Calculated properties

Fe (Fm-3m), (001) surface plane, thickness t = 10.2 Å / GGA-PBEsol / DOS near E<sub>F</sub> (about ±0.2 eV) 1.258 states/eV per atom / spin polarisation near the Fermi level 2.61 % / largest single-site spin moment (m<sub>max</sub>) 2.590 μ_B
Co<sub>2</sub>Sc<sub>3</sub>Si<sub>4</sub> (C2/m), (010) surface plane, thickness t = 5.8 Å / r²SCAN / DOS near E<sub>F</sub> (about ±0.2 eV) 0.748 states/eV per atom
FeMnPtTi (F-43m) / GGA-PBEsol / DOS near E<sub>F</sub> (about ±0.2 eV) 0.471 states/eV per atom / Fermi-surface average of v<sub>F</sub> 3.001 10⁵ m/s / spin polarisation near the Fermi level 42.75 % / modulus of rigidity (Hill average) 58.89 GPa / polycrystalline Young's modulus (Hill) 160.8 GPa / elastic modulus C<sub>11</sub> 237.7 GPa
BiGePd (C2/m) / TM / DOS near E<sub>F</sub> (about ±0.2 eV) 0.361 states/eV per atom
BaIn<sub>2</sub>Ir (Cmcm), (110) surface plane, thickness t = 4.1 Å / r²SCAN / DOS near E<sub>F</sub> (about ±0.2 eV) 0.447 states/eV per atom
CoIr<sub>2</sub>Zn (P4mm), (110) surface plane, thickness t = 7.6 Å / BEEF-vdW / DOS near E<sub>F</sub> (about ±0.2 eV) 1.130 states/eV per atom / spin polarisation near the Fermi level -35.04 % / largest single-site spin moment (m<sub>max</sub>) 1.583 μ_B
DyHg (Pm-3m) / r²SCAN / DOS near E<sub>F</sub> (about ±0.2 eV) 4.423 states/eV per atom / Fermi-surface average of v<sub>F</sub> 1.045 10⁵ m/s / spin polarisation near the Fermi level -86.98 % / largest single-site spin moment (m<sub>max</sub>) 4.679 μ_B
Al<sub>2</sub>Hf<sub>2</sub>Ni<sub>3</sub>Pd (P3m1), (11-20) surface plane, thickness t = 6.1 Å / HSE / DOS near E<sub>F</sub> (about ±0.2 eV) 0.567 states/eV per atom
Al<sub>2</sub>Sc<sub>3</sub>Zn (P4/mmm), (110) surface plane, thickness t = 4.6 Å / GGA-PBEsol / DOS near E<sub>F</sub> (about ±0.2 eV) 0.953 states/eV per atom
CaPd3Au2 (R-3m), (0001) surface, 14.0 Å film / r²SCAN / DOS near E<sub>F</sub> (about ±0.2 eV) 0.458 states/eV per atom
CaY2Cu6 (P6/mmm), (10-10) surface, 12.5 Å film / AM05 (remark: doubtful) / DOS near E<sub>F</sub> (about ±0.2 eV) 0.633 states/eV per atom
As<sub>2</sub>LaMg<sub>2</sub> (P-3m1), (11-20) surface plane, thickness t = 10.9 Å / HSE / DOS near E<sub>F</sub> (about ±0.2 eV) 0.311 states/eV per atom
L12 Cu<sub>3</sub>Zn / r²SCAN / DOS near E<sub>F</sub> (about ±0.2 eV) 0.275 states/eV per atom / Fermi-surface average of v<sub>F</sub> 11.23 10⁵ m/s
CoCuSn<sub>2</sub> (P-6m2) / GGA-PBEsol / DOS near E<sub>F</sub> (about ±0.2 eV) 0.727 states/eV per atom / modulus of rigidity (Hill average) 47.75 GPa / polycrystalline Young's modulus (Hill) 125.9 GPa / elastic modulus C<sub>11</sub> 160.5 GPa / elastic modulus C<sub>12</sub> 96.02 GPa / elastic modulus C<sub>13</sub> 86.75 GPa
GePd<sub>2</sub> (I4/mmm), (100) surface plane, thickness t = 13.9 Å / DFT-LDA / DOS near E<sub>F</sub> (about ±0.2 eV) 0.430 states/eV per atom
C<sub>3</sub>NbTa<sub>2</sub> (P-3m1), (10-10) surface plane, thickness t = 10.9 Å / HSE / DOS near E<sub>F</sub> (about ±0.2 eV) 0.234 states/eV per atom
HfS<sub>2</sub>Se<sub>2</sub>V (C2/m), freestanding sheet, 2 ML / HSE06+D3(BJ) (remark: doubtful: the cells may be in different spin or electronic states, so their differences needn't come from the stated change) / DOS near E<sub>F</sub> (about ±0.2 eV) 0.073 states/eV per atom / spin polarisation near the Fermi level 41.37 % / largest single-site spin moment (m<sub>max</sub>) 1.335 μ_B
In<sub>5</sub>Sr (P6/mmm), (10-10) surface plane, thickness t = 4.5 Å / r²SCAN (remark: doubtful) / DOS near E<sub>F</sub> (about ±0.2 eV) 0.565 states/eV per atom
PoZr (P6<sub>3</sub>/mmc), (10-10) surface plane, thickness t = 9.8 Å / r²SCAN+SOC / DOS near E<sub>F</sub> (about ±0.2 eV) 0.677 states/eV per atom
La3W2N6 (I4/mmm), (101) surface, 11.7 Å film / HSE / DOS near E<sub>F</sub> (about ±0.2 eV) 0.170 states/eV per atom
SrCa3Rh (P-1), (001) surface, 14.1 Å film / r²SCAN / DOS near E<sub>F</sub> (about ±0.2 eV) 0.631 states/eV per atom
AlLa<sub>3</sub>Pd<sub>6</sub>Zn<sub>2</sub>, thin film exposing the (10-10) face, with a thickness of about 10 Å, orientation given in the ordered crystal's own axes / GGA-PBEsol / DOS near E<sub>F</sub> (about ±0.2 eV) 0.569 states/eV per atom
BiSc<sub>5</sub>Se<sub>4</sub> (Immm), (100) surface plane, thickness t = 7.8 Å / r²SCAN+SOC / DOS near E<sub>F</sub> (about ±0.2 eV) 0.563 states/eV per atom
WRh8 (I4/mmm), (110) surface, 11.4 Å film / GAM / DOS near E<sub>F</sub> (about ±0.2 eV) 1.293 states/eV per atom
HfZr2Ti2N5 (Immm) / r²SCAN+SOC / DOS near E<sub>F</sub> (about ±0.2 eV) 0.404 states/eV per atom
C<sub>4</sub>HfNZr<sub>4</sub> (I4/mmm), (110) surface plane, thickness t = 9.3 Å / GGA-PBEsol / DOS near E<sub>F</sub> (about ±0.2 eV) 0.166 states/eV per atom
MoRu<sub>3</sub>V<sub>2</sub> (P4/mmm), (110) surface plane, thickness t = 8.2 Å / HSE / DOS near E<sub>F</sub> (about ±0.2 eV) 0.577 states/eV per atom
Se<sub>3</sub>V<sub>2</sub> (P2<sub>1</sub>/m), (010) surface plane, thickness t = 11.4 Å / r²SCAN / DOS near E<sub>F</sub> (about ±0.2 eV) 0.539 states/eV per atom
Ag<sub>8</sub>ScZn<sub>2</sub>, thin film exposing the (110) face, ~8 Å thick, indexed on the ordered crystal's axes, outermost Ag replaced by Cd / rev-vdW-DF2 / DOS near E<sub>F</sub> (about ±0.2 eV) 0.457 states/eV per atom
NiScTi (P-62m), (10-10) surface plane, thickness t = 14.5 Å / r²SCAN / DOS near E<sub>F</sub> (about ±0.2 eV) 0.877 states/eV per atom
Al<sub>4</sub>Rh<sub>5</sub>Zr, thin film exposing the (101) face, ~9 Å thick, indexed on the ordered crystal's axes, outermost Al replaced by In / r²SCAN / DOS near E<sub>F</sub> (about ±0.2 eV) 0.450 states/eV per atom
AuLa (Pnma), (001) surface plane, thickness t = 11.8 Å / HSE / DOS near E<sub>F</sub> (about ±0.2 eV) 0.884 states/eV per atom